Task: estimate the r²SCAN result for interstitial H in amorphous InGaZnO4 (cooled at 270 K/ps) (charge -1, as a hydroxyl whose O is bonded to Ga at 1.83 Å, with the next O 2.31 Å from H) (remark: a learned potential made the glass; this method's wavenumbers just missed their lab check).
Answer: harmonic wavenumber of the O–H stretching mode 3703 1/cm, d_O-H 0.969 Å and net charge on H by Bader partitioning 0.58 e